{"compound": "C2H4 adsorbed on Si(111) with monolayer CH3 termination of the top Si atoms", "system": "coverage 0.87 per nm², reacted: C3H7 (with CH3 from the surface, on Si)", "method": "r2SCAN+rVV10", "remark": "not checked against measurements; other products may be lower", "E_ads for reactive adsorption from the gas phase (negative if exothermic) [eV]": -0.91}
{"compound": "HBr adsorbed on bare Si0.5Ge0.5(100), with buckled dimers (p(2×2))", "system": "coverage 0.82 per nm², reacted: split into Br (on Si) and H (on Ge), 1 Br-H bond opened", "method": "r2SCAN+rVV10", "remark": "this method missed its lab check; one random arrangement of the alloy; other products may be lower", "E_ads for reactive adsorption from the gas phase (negative if exothermic) [eV]": -2.52}
{"compound": "C2H4 adsorbed on amorphous SiO2 with 4.1 Si-CH3 per nm²", "system": "coverage 0.69 per nm², reacted: C3H7 (with CH3 from the surface, on Si)", "method": "r2SCAN+rVV10", "remark": "not checked against measurements; one small patch, and a learned potential made the glass; other products may be lower", "E_ads for reactive adsorption from the gas phase (negative if exothermic) [eV]": -1.22}
{"compound": "GaMe3 adsorbed on fluorinated rutile TiO2(110), with 5.2 terminal F and 5.2 bridging F per nm²", "system": "coverage 0.87 per nm², reacted: split into GaCH3 (on F and O) and C2H6 (unbound), 2 Ga-C bonds opened and 1 C-C bond formed", "method": "rev-vdW-DF2//r2SCAN+rVV10", "remark": "not checked against measurements; depends on the slab's thickness; the surface is metastable, as it has a lower form; other products may be lower", "E_ads for reactive adsorption from the gas phase (negative if exothermic) [eV]": -2.88}
{"compound": "NH adsorbed on hydroxylated α-Al2O3(0001), with 15.3 bridging OH per nm²", "system": "coverage 0.73 per nm², reacted: NH2 (with H from the surface, on O)", "method": "rev-vdW-DF2//r2SCAN+rVV10", "remark": "not checked against measurements; other products may be lower", "E_ads for reactive adsorption from the gas phase (negative if exothermic) [eV]": -2.34}
{"compound": "SiH2I2 adsorbed on bare NiSi(010), in the setting Pnma, whose b is the shortest axis", "system": "coverage 0.89 per nm², reacted: split into SiH2 (on Ni and Si), I (on Ni) and I (on Si), 2 I-Si bonds opened", "method": "rev-vdW-DF2", "remark": "not checked against measurements; the thin slab distorts; the surface is metastable, as it has a lower form; other products may be lower", "E_ads for reactive adsorption from the gas phase (negative if exothermic) [eV]": -2.92}
{"compound": "BuPO3H2 adsorbed on hydroxylated monoclinic ZrO2(-111), with 4.5 bridging OH per nm²", "system": "coverage 0.75 per nm², reacted: split into C4H10PO3 (on Zr) and H (on O), 1 O-H bond opened", "method": "RPBE-D3//r2SCAN+rVV10", "remark": "not checked against measurements; other products may be lower", "E_ads for reactive adsorption from the gas phase (negative if exothermic) [eV]": -2.54}
{"compound": "SiH2(NHtBu)2 adsorbed on bare rutile SnO2(110)", "system": "coverage 0.58 per nm², reacted: split into SiC8H21N2 (on O) and H (on O), 1 Si-H and 1 N-H bonds opened and 1 N-H bond formed", "method": "rev-vdW-DF2//r2SCAN+rVV10", "remark": "not checked against measurements; electrons probably enter the slab's conduction band, so it's sensitive to the cell and method; depends on the slab's thickness; other products may be lower", "E_ads for reactive adsorption from the gas phase (negative if exothermic) [eV]": -4.69}
{"compound": "SiH4 on Ru(0001) bearing a (2×2) quarter layer of O at hcp sites", "system": "coverage 0.99 per nm², reacted: split into SiH2 (on Ru) and 2 × H (on Ru), 2 Si-H bonds opened", "method": "vdW-DF2", "remark": "not checked against measurements", "E_ads for reactive adsorption from the gas phase (negative if exothermic) [eV]": -0.74}
{"compound": "MeOH adsorbed on bare monoclinic HfO2(001)", "system": "coverage 0.95 per nm², reacted: split into CH3O (on Hf) and H (on O), 1 O-H bond opened", "method": "rev-vdW-DF2//r2SCAN+rVV10", "remark": "the surface is metastable, as it has a lower form; other products may be lower", "E_ads for reactive adsorption from the gas phase (negative if exothermic) [eV]": -2.49}
{"compound": "SiMe2Cl2 adsorbed on bare Rh(111)", "system": "coverage 1.01 per nm², reacted: split into SiC2H6Cl (on Rh) and Cl (on Rh), 1 Si-Cl bond opened", "method": "rev-vdW-DF2", "remark": "the same calculation in r2SCAN+rVV10 missed its lab check; other products may be lower", "E_ads for reactive adsorption from the gas phase (negative if exothermic) [eV]": -1.98}
{"compound": "CF3 adsorbed on the clean W(110) surface", "system": "coverage 0.88 per nm², reacted: split into CF (on W) and 2 × F (on W), 2 C-F bonds opened", "method": "rev-vdW-DF2", "remark": "the same calculation in r2SCAN+rVV10 missed its lab check; other products may be lower", "E_ads for reactive adsorption from the gas phase (negative if exothermic) [eV]": -5.99}
{"compound": "Hf(NMe2)4 adsorbed on bare θ-TaN(0001), ending in Ta", "system": "coverage 1.12 per nm², reacted: split into HfC8H22N4 (on Ta) and 2 × H (on Ta), 3 C-H bonds opened and 1 Hf-H bond formed", "method": "rev-vdW-DF2", "remark": "the same calculation in r2SCAN+rVV10 missed its lab check; the surface is metastable, as it has a lower form; other products may be lower", "E_ads for reactive adsorption from the gas phase (negative if exothermic) [eV]": -8.14}
{"compound": "clean TiN(100) with adsorbed XeF2", "system": "coverage 0.86 per nm², reacted: split into Xe (on Ti) and 2 × F (on Ti), 2 Xe-F bonds opened", "method": "rev-vdW-DF2", "remark": "the same calculation in r2SCAN+rVV10 missed its lab check", "E_ads for reactive adsorption from the gas phase (negative if exothermic) [eV]": -7.34}
{"compound": "BuSH adsorbed on bare Co(0001)", "system": "coverage 1.19 per nm², reacted: split into C4H9S (on Co) and H (on Co), 1 S-H bond opened", "method": "r2SCAN+rVV10", "remark": "this method missed its lab check; other products may be lower", "E_ads for reactive adsorption from the gas phase (negative if exothermic) [eV]": -2.66}
{"compound": "O3 on a-Si3N4 with 4.3 NH2 and 4.3 NH per nm²", "system": "coverage 0.86 per nm², reacted: split into O2 (unbound) and O (on Si), 1 O-O bond opened", "method": "rev-vdW-DF2//r2SCAN+rVV10", "remark": "not checked against measurements; one small patch, and a learned potential made the glass; the surface is metastable, as it has a lower form; other products may be lower", "E_ads for reactive adsorption from the gas phase (negative if exothermic) [eV]": -1.70}
{"compound": "H2O on bare C-type (bixbyite) Y2O3(111)", "system": "coverage 0.52 per nm², reacted: split into OH (on Y) and H (on O), 1 O-H bond opened", "method": "r2SCAN+rVV10", "remark": "other products may be lower", "E_ads for reactive adsorption from the gas phase (negative if exothermic) [eV]": -2.46}
{"compound": "GaCl3 adsorbed on the hydroxylated (0001) surface of wurtzite ZnO with 5.6 bridging OH per nm²", "system": "coverage 0.92 per nm², reacted: split into GaCl2 (on O and Zn) and Cl (on Zn), 1 Ga-Cl bond opened", "method": "ωB97M-V//r2SCAN+rVV10", "remark": "not checked against measurements; the slab has an unscreened polarization field; counts from the monomer, though the vapour can be largely dimers; other products may be lower", "E_ads for reactive adsorption from the gas phase (negative if exothermic) [eV]": -4.14}
{"compound": "CO adsorbed on hydroxylated bixbyite In2O3(111), with 3.4 bridging OH per nm²", "system": "coverage 0.56 per nm², reacted: CHO2 (with OH from the surface, on In)", "method": "rev-vdW-DF2//r2SCAN+rVV10", "remark": "not checked against measurements; other products may be lower", "E_ads for reactive adsorption from the gas phase (negative if exothermic) [eV]": -0.45}
{"compound": "CCl4 adsorbed on the clean Cu(111) surface", "system": "coverage 1.14 per nm², reacted: split into CCl2 (on Cu) and 2 × Cl (on Cu), 2 C-Cl bonds opened", "method": "vdW-DF2", "remark": "the same calculation in r2SCAN+rVV10 missed its lab check; other products may be lower", "E_ads for reactive adsorption from the gas phase (negative if exothermic) [eV]": -1.15}
{"compound": "adsorbed H2 on a bare β-Ga2O3 (010) surface", "system": "coverage 0.73 per nm², reacted: split into H (on Ga) and H (on O), 1 H-H bond opened", "method": "r2SCAN+rVV10", "remark": "the surface is metastable, as it has a lower form; other products may be lower", "E_ads for reactive adsorption from the gas phase (negative if exothermic) [eV]": -1.06}
{"compound": "SiH(NMe2)3 adsorbed on bare amorphous InGaZnO4", "system": "coverage 0.86 per nm², reacted: split into SiC6H18N3 (on O and Zn) and H (on Ga), 1 Si-H bond opened", "method": "ωB97M-V//r2SCAN+rVV10", "remark": "not checked against measurements; one small patch, and a learned potential made the glass; other products may be lower", "E_ads for reactive adsorption from the gas phase (negative if exothermic) [eV]": -3.26}
{"compound": "SiMe3(NEt2) adsorbed on bare monoclinic WO3(001)", "system": "coverage 0.92 per nm², reacted: its Si on 1 O, rearranged, and in the adsorbate 1 Si-C bond opened and 1 C-N bond formed", "method": "rev-vdW-DF2//r2SCAN+rVV10", "remark": "not checked against measurements; electrons probably enter the slab's conduction band, so it's sensitive to the cell and method; other products may be lower", "E_ads for reactive adsorption from the gas phase (negative if exothermic) [eV]": -2.26}
{"compound": "SiMe3(NMe2) adsorbed on GaN(0001), with OH on three in four of the top Ga atoms and H2O on the rest", "system": "coverage 0.95 per nm², reacted: SiC5H16N (with H from the surface, unbound)", "method": "rev-vdW-DF2//r2SCAN+rVV10", "remark": "not checked against measurements; the slab has an unscreened polarization field; the surface is metastable, as it has a lower form; other products may be lower", "E_ads for reactive adsorption from the gas phase (negative if exothermic) [eV]": -0.78}